Relaxed structures from a DFT study of these cases:
- C on O's site with added H near the interface of amorphous Al2O3 on amorphous InGa3Zn2O8
- C on O's site near the interface of amorphous Al2O3 on amorphous InGa3Zn2O8

They can include metastable forms and reference structures, such as a clean host or a free molecule. Learned potentials proposed many of the starting structures, and made any amorphous part.

A periodic cell (Al52CGa30HIn10O157Zn20, charge +3), relaxed in r2SCAN:
271
Lattice="11 0 0 0 11 0 0 0 25.3497" pbc="T T T"
Ga 8.422 3.727 0.135
O 7.858 9.382 0.233
O 0.301 9.886 0.254
In 2.617 3.916 0.364
Zn 7.436 0.305 0.689
Zn 3.647 0.727 0.692
Ga 9.593 9.118 0.873
Ga 5.669 5.207 0.992
O 6.082 7.101 1.044
Ga 3.242 7.263 1.072
O 5.832 3.207 1.227
O 8.933 5.291 1.202
O 3.784 5.475 1.156
In 10.913 6.151 1.167
O 1.429 7.703 1.272
O 9.195 2.667 1.479
Zn 0.164 2.837 1.612
O 0.474 0.93 1.718
O 2.99 2.355 1.717
O 3.321 10.181 1.8
Zn 1.461 9.835 1.87
O 9.012 10.509 2.149
O 6.41 0.513 2.342
O 9.843 7.782 2.264
O 0.704 4.521 2.404
Zn 8.261 6.499 2.599
Ga 6.155 2.263 2.725
O 3.927 7.779 2.743
Zn 9.025 3.817 2.93
O 6.019 5.405 2.935
Ga 10.317 0.406 3.071
Ga 5.655 7.255 3.169
O 7.312 7.948 3.421
Ga 2.837 2.068 3.496
Ga 3.856 9.978 3.514
In 7.319 9.99 3.482
O 0.388 9.854 3.594
O 4.684 2.622 3.937
Zn 4.635 4.648 3.936
Ga 10.649 8.136 3.881
O 7.463 2.814 3.961
Ga 1.212 4.831 4.139
O 9.046 5.321 4.091
O 0.902 6.771 4.14
O 2.865 0.433 4.231
O 10.069 1.826 4.25
Zn 2.808 7.198 4.308
O 5.433 9.817 4.415
O 1.751 3.004 4.632
O 3.051 5.262 4.833
O 2.965 8.973 5.022
O 8.61 10.747 4.956
Ga 8.327 1.573 5.121
O 5.106 7.217 5.131
Zn 1.575 10.359 5.139
In 7.861 4.544 5.509
O 9.947 8.062 5.577
Ga 5.336 2.535 5.696
Zn 10.818 2.779 5.798
O 5.834 4.355 5.824
O 0.432 4.689 5.909
Ga 4.644 8.871 5.946
O 6.619 1.286 6.047
H 7.193 7.084 6.101
Zn 10.984 6.53 6.168
Zn 4.658 5.956 6.413
O 8.808 2.881 6.461
In 2.361 3.927 6.666
In 9.177 9.698 6.707
O 0.546 10.278 6.73
O 3.923 2.469 6.844
O 4.539 10.433 7.011
C 7.346 6.733 7.144
O 7.147 9.291 7.215
O 8.33 5.958 7.284
Ga 6.312 10.893 7.287
O 1.376 7.043 7.42
O 0.911 2.48 7.476
Zn 1.41 0.613 7.801
O 3.74 5.117 7.842
O 4.293 7.979 7.753
Ga 0.838 8.717 7.813
O 8.889 0.366 8.082
O 10.081 8.789 8.436
Ga 4.358 1.83 8.515
In 7.967 2.299 8.462
O 6.092 1.186 8.666
Ga 3.865 9.747 8.688
Zn 2.874 6.812 8.756
In 6.226 7.845 8.849
O 3.076 0.626 8.876
O 6.948 4.166 8.854
O 2.06 9.355 8.97
Ga 5.203 4.675 9.123
Ga 0.276 2.788 9.249
O 9.54 3.335 9.483
Zn 8.59 5.189 9.498
O 0.216 0.904 9.7
O 5.482 9.673 9.667
Ga 9.531 0.005 9.816
O 4.395 3.15 9.785
O 1.596 3.954 9.8
O 4.948 6.287 9.948
O 7.854 7.145 10.005
Ga 9.539 7.909 9.959
O 10.243 6.23 10.08
Zn 1.866 0.005 10.381
O 8.151 1.089 10.543
Zn 6.266 0.247 10.584
O 2.296 6.892 10.698
Ga 2.955 3.293 10.933
O 9.739 9.506 10.968
In 0.76 5.42 11.191
O 3.015 9.81 11.31
O 2.366 1.672 11.511
In 9.142 2.601 11.723
Ga 4.283 6.433 11.736
Zn 7.692 6.358 11.882
Ga 2.183 8.348 11.947
O 5.272 1.051 12.038
O 10.965 3.566 12.015
O 3.496 4.674 12.034
O 8.166 4.506 12.066
O 5.945 7.044 12.355
Zn 3.68 0.134 12.567
O 10.25 1.016 12.781
Ga 1.034 1.441 12.825
O 8.418 7.917 12.938
O 0.567 8.315 12.929
Ga 9.808 9.147 12.86
O 3.426 7.505 13.038
O 0.68 5.653 13.269
Ga 6.16 1.879 13.392
Ga 6.653 8.329 13.537
O 1.95 10.968 13.499
O 8.012 2.13 13.585
O 5.988 3.703 13.607
Al 0.164 4.065 13.831
Al 7.816 4.117 13.797
Zn 4.125 4.173 13.769
O 6.521 10.122 13.766
O 1.365 2.758 13.991
Al 0.713 7.075 14.259
O 9.524 4.027 14.538
O 9.722 10.038 14.455
Ga 9.429 0.946 14.593
O 7.495 5.646 14.738
Al 3.739 7.526 14.869
O 4.209 5.732 15.011
O 5.508 1.406 15.107
O 5.781 7.65 15.095
O 3.42 9.332 15.105
Al 2.041 10.469 15.166
O 2.082 6.838 15.289
O 10.335 7.298 15.288
Al 6.465 10.892 15.328
O 3.303 3.453 15.492
Al 5.888 5.821 15.617
Al 8.778 6.515 15.708
O 10.563 1.918 15.839
Al 1.513 2.52 15.788
O 0.83 4.303 15.79
Al 2.531 5.154 15.843
O 8.068 0.404 15.903
O 2.338 0.965 16.029
Al 9.988 9.001 15.963
O 0.72 9.649 16.043
O 8.304 8.241 16.083
Al 4.809 2.734 16.167
Al 9.861 3.585 16.351
O 5.865 4.151 16.452
O 5.783 9.832 16.534
Al 6.646 8.244 16.734
Al 4.121 9.376 16.751
O 8.166 2.89 16.938
O 9.051 5.2 16.896
O 4.098 7.655 16.999
O 6.756 6.395 17.162
Al 7.385 4.437 17.349
Al 8.062 1.236 17.476
O 2.652 5.308 17.588
O 4.391 1.973 17.661
O 1.633 2.588 17.747
O 2.97 10.213 17.66
Al 1.214 9.628 17.777
Al 2.769 1.043 17.907
O 10.281 9.126 18.105
O 10.414 3.482 18.175
Al 2.95 6.976 18.153
O 1.496 7.966 18.25
O 6.633 0.65 18.334
Al 1.319 4.338 18.371
O 9.459 0.826 18.485
Al 0.021 1.819 18.54
O 6.96 8.564 18.459
O 1.005 0.227 18.578
O 0.243 5.725 18.631
Al 7.362 6.858 18.92
Al 9.574 5.055 18.951
Al 10.859 7.441 18.969
O 7.611 4.788 19.075
O 9.107 6.865 19.079
Al 5.225 1.589 19.205
Al 9.554 10.253 19.349
Al 6.493 10.095 19.36
O 3.496 0.957 19.675
O 4.866 9.357 19.7
O 3.578 6.808 19.777
O 6.034 2.945 20.142
O 2.067 4.229 20.062
O 6.09 6.47 20.104
O 0.601 1.906 20.247
O 8.056 10.067 20.246
Al 1.124 0.152 20.47
Al 6.273 4.729 20.519
O 5.812 0.485 20.625
O 2.258 9.743 20.628
O 9.894 4.679 20.676
O 0.291 7.505 20.692
Al 5.026 7.839 20.675
Al 3.93 10.511 20.686
Al 3.071 5.509 20.835
O 10.568 10.33 20.76
Al 1.475 3.015 21.23
Al 6.664 1.838 21.463
O 4.511 4.672 21.476
Al 0.166 5.811 21.518
Al 1.854 8.135 21.537
O 6.338 8.546 21.742
O 1.909 6.245 21.926
Al 7.714 9.539 21.908
O 8.346 2.314 21.957
O 7.296 4.879 22.041
O 3.716 8.106 21.953
Al 8.974 4.178 22.123
O 2.841 2.413 22.247
O 1.136 0.399 22.283
O 0.604 3.989 22.369
O 4.067 10.892 22.524
Al 10.751 10.161 22.564
Al 4.264 3.374 22.653
O 9.228 9.041 22.706
O 9.932 5.994 22.785
O 7.225 0.044 22.904
O 5.744 2.433 22.858
Al 2.623 0.79 23.042
O 0.938 8.82 23.044
Al 8.55 1.307 23.434
Al 6.701 5.744 23.477
Al 9.373 7.452 23.503
Al 4.298 7.897 23.57
Al 5.511 10.744 23.582
O 5.165 6.426 23.787
O 10.068 0.462 23.864
O 9.406 3.713 23.89
Al 0.162 3.961 24.024
O 7.73 7.08 24.046
O 5.444 9.109 24.295
O 4.163 3.455 24.423
O 2.229 0.519 24.71
O 2.939 7.985 24.719
Al 5.82 2.602 24.759
O 6.762 4.503 24.809
Al 1.119 8.387 24.78
O 7.631 1.92 24.853
O 5.286 0.837 24.979
O 0.678 2.585 25.027
O 1.018 5.146 25.021
O 10.351 7.683 24.98
Al 6.707 8.121 25.086
Al 0.492 0.738 25.153

A periodic cell (Al52CGa30HIn10O157Zn20, charge +3), relaxed in r2SCAN:
271
Lattice="11 0 0 0 11 0 0 0 25.3497" pbc="T T T"
Ga 8.395 3.804 0.149
O 0.356 9.864 0.244
O 7.793 9.344 0.285
In 2.534 3.824 0.427
Zn 7.384 0.331 0.615
Zn 3.683 0.639 0.745
O 5.626 7.099 0.72
Ga 9.601 9.107 0.81
Ga 5.662 5.193 1.003
Ga 3.559 7.278 1.017
O 8.967 5.366 1.105
O 5.87 3.209 1.246
In 10.991 6.17 1.228
O 1.593 7.679 1.246
O 3.74 5.336 1.357
O 9.031 2.685 1.508
Zn 10.971 2.828 1.582
O 0.466 0.964 1.691
O 3.124 2.289 1.794
Zn 1.517 9.686 1.849
O 3.367 10.103 1.875
O 9.04 10.528 2.049
O 9.784 7.81 2.217
O 6.393 0.496 2.286
O 0.806 4.402 2.278
Zn 8.274 6.375 2.615
Ga 6.068 2.215 2.743
O 4.058 7.733 2.832
O 5.97 5.414 2.945
Ga 10.339 0.369 3.023
Zn 8.836 3.54 3.136
Zn 4.204 4.631 3.302
O 7.272 7.848 3.342
In 7.383 9.915 3.276
O 0.397 9.83 3.537
Ga 2.916 1.942 3.566
Ga 3.879 9.793 3.61
O 0.743 6.692 3.75
Ga 5.636 7.119 3.665
Ga 10.591 8.129 3.835
Zn 2.548 7.22 3.93
O 4.689 2.744 4
Ga 1.093 4.82 4.033
O 9.033 5.167 4.024
O 9.99 1.825 4.134
O 7.259 2.656 4.159
O 2.975 0.32 4.329
O 5.564 9.773 4.326
O 1.738 2.897 4.605
O 2.923 5.302 4.58
O 8.62 10.659 4.862
O 2.91 8.777 5.035
Zn 1.592 10.231 5.101
Ga 8.343 1.465 5.198
O 5.198 7.228 5.509
Ga 5.721 2.712 5.645
O 10.06 8.049 5.556
Zn 10.985 2.633 5.696
O 0.413 4.686 5.776
In 8.568 4.743 5.939
Ga 5.502 8.989 6.002
O 6.785 1.31 6.344
In 2.455 3.954 6.409
O 6.502 4.341 6.369
O 9.105 2.697 6.472
Zn 10.901 6.465 6.476
Zn 3.455 7.133 6.469
In 9.084 9.553 6.607
O 0.461 10.428 6.625
O 4.208 2.755 6.764
O 7.062 9.199 7.009
O 4.744 10.39 7.01
O 1.5 7.308 7.237
O 1.076 2.521 7.441
O 9.315 5.91 7.396
H 6.719 5.924 7.602
Zn 1.491 0.635 7.736
C 6.4 4.876 7.708
O 3.228 5.438 7.655
Ga 0.785 8.906 7.697
Ga 6.493 10.865 7.703
O 8.578 0.129 8.163
O 4.196 8.02 8.266
Ga 4.431 1.976 8.409
In 8.07 2.262 8.357
O 10.073 8.802 8.379
O 7.325 4.235 8.56
Ga 3.868 9.863 8.59
Ga 4.689 4.903 8.677
O 3.187 0.727 8.789
O 6.122 1.387 8.827
O 1.985 9.607 8.842
Zn 2.616 6.929 8.986
Zn 8.971 5.216 9.145
Ga 0.34 2.789 9.161
O 9.613 3.283 9.479
O 0.18 0.893 9.591
O 4.249 3.349 9.616
O 5.611 9.96 9.606
Ga 9.511 0.011 9.842
O 7.723 7.238 9.839
In 5.803 7.896 9.807
O 1.497 4.031 9.881
Ga 9.414 7.971 9.868
O 4.601 6.151 10.078
Zn 1.896 0.049 10.314
O 9.994 6.319 10.411
O 8.194 1.141 10.57
Zn 6.285 0.507 10.675
O 1.901 7.001 10.74
Ga 2.921 3.329 10.884
O 9.705 9.505 10.955
In 0.614 5.414 11.298
O 3.019 9.779 11.27
O 2.313 1.688 11.445
In 9.136 2.645 11.723
Zn 7.908 6.344 11.729
Ga 4.282 6.269 11.913
Ga 2.132 8.37 11.997
O 5.196 1.157 12.102
O 10.94 3.562 12.122
O 8.128 4.499 12.114
O 3.406 4.607 12.139
O 5.945 7.239 12.051
Zn 3.642 0.14 12.536
O 10.235 1.018 12.783
Ga 1.009 1.484 12.808
Ga 9.802 9.145 12.85
O 8.409 7.898 12.887
O 3.41 7.465 13.034
O 0.559 8.36 13.036
O 0.61 5.669 13.363
Ga 6.136 1.923 13.456
Ga 6.667 8.328 13.494
O 1.929 10.987 13.469
O 7.986 2.136 13.602
O 5.95 3.743 13.659
O 6.512 10.122 13.733
Zn 4.039 4.036 13.841
Al 7.805 4.125 13.827
Al 0.154 4.062 13.927
O 1.387 2.756 14.017
Al 0.672 7.093 14.34
O 9.67 10.029 14.445
Ga 9.408 0.942 14.585
O 9.494 4.009 14.589
O 7.479 5.657 14.741
Al 3.721 7.514 14.886
O 4.177 5.701 14.996
O 5.742 7.617 14.998
O 5.499 1.396 15.148
O 3.373 9.323 15.09
Al 1.998 10.47 15.141
O 2.069 6.837 15.323
Al 6.461 10.872 15.313
O 10.293 7.299 15.367
O 3.286 3.423 15.56
Al 5.863 5.787 15.598
O 10.544 1.908 15.84
Al 1.495 2.497 15.817
O 0.826 4.291 15.807
Al 8.726 6.519 15.763
O 8.055 0.384 15.909
Al 2.514 5.145 15.86
O 2.317 0.942 16.038
Al 9.937 9.017 15.978
O 0.678 9.661 16.036
O 8.242 8.258 16.068
Al 4.796 2.708 16.223
Al 9.804 3.548 16.381
O 5.837 4.139 16.473
O 5.747 9.807 16.489
Al 6.593 8.232 16.735
Al 4.084 9.386 16.735
O 9.005 5.173 16.916
O 8.123 2.858 16.96
O 4.096 7.654 16.967
O 6.727 6.397 17.134
Al 7.351 4.408 17.37
Al 8.027 1.2 17.493
O 2.64 5.303 17.598
O 4.364 1.947 17.702
O 2.94 10.199 17.669
O 1.608 2.575 17.76
Al 1.183 9.629 17.774
Al 2.742 1.024 17.937
Al 2.935 6.979 18.135
O 10.258 9.128 18.102
O 10.384 3.467 18.181
O 1.474 7.96 18.227
O 6.598 0.607 18.334
Al 1.291 4.335 18.367
O 9.437 0.82 18.493
O 6.915 8.547 18.458
O 0.975 0.224 18.589
Al 10.995 1.813 18.56
O 0.21 5.721 18.59
Al 9.547 5.056 18.943
Al 7.333 6.848 18.922
Al 10.837 7.432 18.95
O 7.583 4.791 19.077
O 9.08 6.866 19.053
Al 5.207 1.553 19.24
Al 6.47 10.07 19.394
Al 9.55 10.252 19.361
O 3.466 0.932 19.705
O 4.822 9.357 19.664
O 3.566 6.799 19.753
O 6.047 2.917 20.133
O 2.018 4.231 20.057
O 6.063 6.451 20.098
O 8.055 10.056 20.237
O 0.575 1.904 20.267
Al 1.095 0.156 20.491
Al 6.241 4.706 20.52
O 5.817 0.466 20.643
Al 5.009 7.834 20.638
O 2.194 9.732 20.597
O 9.879 4.69 20.663
O 0.264 7.492 20.675
Al 3.87 10.458 20.694
Al 3.056 5.497 20.808
O 10.541 10.335 20.789
Al 1.448 3.024 21.242
O 4.476 4.611 21.408
Al 6.661 1.831 21.476
Al 0.15 5.809 21.518
Al 1.825 8.133 21.516
O 6.337 8.576 21.659
O 1.905 6.25 21.904
O 3.687 8.183 21.88
Al 7.718 9.545 21.904
O 8.35 2.317 21.95
O 7.295 4.856 22.023
Al 8.974 4.17 22.117
O 1.131 0.389 22.307
O 2.805 2.442 22.277
O 0.561 4.001 22.366
O 4.036 10.911 22.506
Al 10.748 10.147 22.595
Al 4.235 3.4 22.68
O 9.214 9.031 22.736
O 9.908 5.987 22.786
O 7.231 0.06 22.892
O 5.713 2.441 22.86
O 0.947 8.801 23.041
Al 2.615 0.814 23.058
Al 8.568 1.338 23.44
Al 6.684 5.743 23.431
O 5.113 6.372 23.457
Al 9.36 7.434 23.532
Al 4.306 7.883 23.467
Al 5.498 10.771 23.532
O 10.065 0.453 23.893
O 9.389 3.702 23.9
Al 0.144 3.994 24.033
O 7.691 7.081 24.054
O 5.441 9.117 24.182
O 4.138 3.471 24.462
O 2.263 0.55 24.738
O 3.007 7.931 24.67
O 7.607 1.946 24.822
Al 5.801 2.603 24.762
O 6.723 4.542 24.808
Al 1.189 8.336 24.772
O 5.286 0.822 24.967
O 0.666 2.598 25.027
O 1.028 5.165 25.009
O 10.384 7.678 24.976
Al 6.643 8.142 25.043
Al 0.52 0.726 25.176

A periodic cell (Al52CGa30HIn10O157Zn20, charge +4, net moment 1 μB), relaxed in r2SCAN:
271
Lattice="11 0 0 0 11 0 0 0 25.3497" pbc="T T T"
Ga 8.463 3.68 0.071
O 7.889 9.348 0.178
O 0.328 9.932 0.235
In 2.649 3.939 0.326
Zn 7.447 0.272 0.723
Zn 3.65 0.739 0.733
Ga 9.611 9.16 0.864
O 6.425 6.93 1.02
Ga 5.679 5.188 1.08
O 8.986 5.3 1.064
O 3.81 5.521 1.141
O 5.801 3.224 1.244
In 10.929 6.208 1.201
Ga 3.233 7.297 1.167
O 1.432 7.753 1.316
O 9.197 2.69 1.478
Zn 0.197 2.86 1.519
O 0.459 0.959 1.677
O 2.944 2.391 1.714
O 3.32 10.157 1.794
Zn 1.444 9.915 1.887
O 8.953 10.551 2.119
O 9.771 7.81 2.245
O 6.319 0.479 2.318
Zn 8.078 6.631 2.297
O 0.486 4.522 2.468
Ga 6.107 2.237 2.724
Zn 9.205 4.048 2.761
O 3.955 7.793 2.828
Ga 10.282 0.443 3.018
O 5.925 5.428 3.061
Ga 2.782 2.077 3.499
Ga 5.597 7.242 3.523
O 7.255 7.957 3.488
Ga 3.81 9.928 3.531
In 7.23 9.991 3.487
O 0.313 9.864 3.556
O 4.639 2.581 3.949
O 7.438 2.716 3.924
Ga 10.58 8.132 3.872
O 8.948 5.451 3.976
Zn 4.564 4.63 4.077
O 0.856 6.797 4.107
O 2.793 0.413 4.175
Ga 1.14 4.858 4.151
O 10.066 1.73 4.31
Zn 2.76 7.189 4.485
O 5.364 9.788 4.487
O 1.685 3.006 4.622
O 2.933 5.251 4.802
O 8.486 10.697 4.99
Ga 8.321 1.537 5.122
O 2.887 8.999 5.095
Zn 1.475 10.392 5.103
In 7.763 4.445 5.211
O 4.953 7.201 5.314
O 9.917 8.092 5.584
Ga 5.287 2.448 5.705
Zn 10.836 2.786 5.777
O 5.807 4.274 5.793
O 0.389 4.721 5.923
H 7.564 7.245 5.965
O 6.614 1.272 6.124
Ga 4.539 8.918 6.054
Zn 10.857 6.526 6.22
O 8.773 2.932 6.386
In 2.398 4.054 6.643
In 9.093 9.678 6.71
O 0.48 10.344 6.713
Zn 5.365 6.019 6.775
O 3.874 2.502 6.851
C 7.399 6.622 6.872
O 4.521 10.501 7.092
O 8.448 6.104 7.313
O 1.32 7.092 7.408
O 7.077 9.216 7.398
Ga 6.317 10.891 7.396
O 0.924 2.538 7.463
Zn 1.401 0.662 7.768
O 3.844 5.223 7.802
Ga 0.798 8.78 7.772
O 4.255 8.097 7.911
O 8.738 0.375 8.055
In 7.91 2.377 8.345
O 10.044 8.857 8.427
Ga 4.322 1.886 8.522
O 6.058 1.259 8.706
Zn 2.853 6.834 8.681
O 6.903 4.221 8.836
Ga 3.779 9.867 8.784
O 3.017 0.724 8.933
O 1.958 9.486 8.949
In 6.098 8.002 9.051
Ga 0.231 2.848 9.198
Ga 5.165 4.715 9.161
Zn 8.555 5.238 9.348
O 9.482 3.378 9.406
O 0.124 0.971 9.68
Ga 9.464 0.047 9.767
O 4.357 3.196 9.811
O 1.567 4.011 9.767
O 5.385 9.82 9.797
O 7.774 7.198 9.931
Ga 9.468 7.964 9.915
O 4.944 6.323 10.011
O 10.136 6.276 10.068
Zn 1.743 0.084 10.391
Zn 6.238 0.383 10.628
O 8.115 1.114 10.552
O 2.231 6.948 10.634
Ga 2.9 3.343 10.926
O 9.681 9.547 10.939
In 0.722 5.499 11.097
O 2.922 9.881 11.293
O 2.306 1.741 11.552
In 9.066 2.628 11.664
Ga 4.291 6.438 11.78
Zn 7.685 6.359 11.837
O 10.9 3.604 11.88
Ga 2.159 8.37 11.897
O 3.458 4.711 12.046
O 5.216 1.119 12.09
O 8.147 4.524 12.108
O 5.953 7.062 12.367
Zn 3.622 0.184 12.546
O 10.226 1.129 12.815
Ga 9.789 9.155 12.805
Ga 1.013 1.51 12.887
O 8.416 7.912 12.905
O 0.553 8.334 12.903
O 3.396 7.53 13.018
O 0.623 5.665 13.207
Ga 6.127 1.92 13.432
O 1.907 0.026 13.523
Ga 6.666 8.34 13.543
O 7.983 2.174 13.61
Al 0.02 4.081 13.608
O 5.955 3.74 13.651
Al 7.794 4.126 13.825
Zn 4.084 4.189 13.774
O 6.535 10.132 13.776
O 1.249 2.895 14.044
Al 0.701 7.073 14.208
O 9.706 10.064 14.391
Ga 9.405 0.987 14.589
O 9.54 4.077 14.56
O 7.489 5.641 14.778
Al 3.71 7.529 14.861
O 4.201 5.746 15.02
O 5.506 1.416 15.14
O 5.792 7.656 15.1
O 3.378 9.339 15.083
O 10.325 7.299 15.243
Al 2 10.479 15.174
O 2.052 6.805 15.258
Al 6.47 10.905 15.334
O 3.274 3.462 15.497
Al 5.877 5.827 15.635
Al 8.789 6.504 15.709
Al 1.448 2.53 15.835
O 8.08 0.4 15.913
O 10.546 1.929 15.864
Al 2.535 5.156 15.882
Al 9.962 9.009 15.852
O 2.3 0.976 16.029
O 8.312 8.24 16.079
O 0.668 9.653 16.057
Al 4.789 2.748 16.176
O 0.846 4.294 16.164
Al 9.895 3.61 16.386
O 5.848 4.16 16.486
O 5.776 9.841 16.535
Al 6.647 8.252 16.729
Al 4.107 9.399 16.713
O 8.175 2.897 16.932
O 9.071 5.219 16.93
O 4.084 7.677 16.955
O 6.758 6.4 17.185
Al 7.393 4.438 17.348
Al 8.076 1.241 17.484
O 2.696 5.341 17.621
O 2.936 10.194 17.64
O 4.364 1.958 17.653
O 1.604 2.517 17.807
Al 1.174 9.606 17.793
Al 2.743 1.022 17.912
Al 2.983 7.007 18.143
Al 1.282 4.326 18.239
O 10.293 9.089 18.195
O 6.641 0.647 18.346
O 10.375 3.463 18.257
O 1.489 7.937 18.272
O 9.454 0.81 18.52
O 6.987 8.569 18.453
O 0.99 0.188 18.626
Al 0.016 1.803 18.6
O 0.242 5.694 18.785
Al 7.365 6.865 18.925
Al 10.837 7.424 18.934
Al 9.553 5.007 19.031
O 7.622 4.746 19.087
Al 5.207 1.571 19.178
O 9.109 6.836 19.164
Al 6.505 10.08 19.365
Al 9.559 10.242 19.39
O 3.488 0.928 19.669
O 3.658 6.82 19.739
O 4.888 9.322 19.724
O 2.1 4.166 19.975
O 6.008 2.914 20.138
O 6.122 6.447 20.118
O 0.582 1.869 20.313
O 8.055 10.05 20.284
Al 1.145 0.12 20.497
Al 6.264 4.701 20.499
O 5.773 0.446 20.616
Al 3.1 5.46 20.666
O 0.27 7.5 20.743
Al 5.05 7.808 20.703
O 2.307 9.722 20.651
Al 3.984 10.515 20.698
O 9.819 4.629 20.797
O 10.602 10.26 20.789
Al 1.559 2.984 21.189
Al 6.6 1.778 21.449
O 4.487 4.67 21.451
Al 0.163 5.648 21.557
O 1.861 6.323 21.642
Al 1.947 8.212 21.614
O 6.348 8.488 21.774
O 8.305 2.148 21.912
Al 7.73 9.465 21.935
O 7.27 4.782 22.027
O 3.742 8.028 22.013
Al 8.826 3.891 22.062
O 2.903 2.352 22.198
O 1.173 0.348 22.31
O 0.803 4.045 22.347
Al 4.278 3.36 22.634
Al 10.774 10.138 22.598
O 4.091 10.833 22.554
O 9.277 8.976 22.691
O 5.75 2.411 22.85
O 7.207 10.95 22.934
O 10.293 5.992 23.021
Al 2.661 0.772 23.055
O 0.983 8.8 23.072
Al 8.509 1.183 23.44
Al 6.746 5.667 23.492
Al 9.483 7.415 23.54
Al 4.334 7.853 23.636
Al 5.512 10.688 23.648
O 10.066 0.425 23.836
O 9.402 3.675 23.769
O 5.247 6.413 23.846
Al 0.133 4.157 23.955
O 7.82 7.006 23.953
O 4.176 3.466 24.393
O 5.476 9.053 24.358
O 2.247 0.588 24.723
O 7.646 1.864 24.846
Al 5.834 2.61 24.758
O 6.789 4.399 24.776
O 2.962 7.963 24.764
Al 1.153 8.411 24.833
O 0.628 2.663 24.937
O 5.273 0.845 24.985
O 10.385 7.737 25.027
Al 6.795 8.03 25.029
Al 0.498 0.796 25.11
O 1.068 5.193 25.073
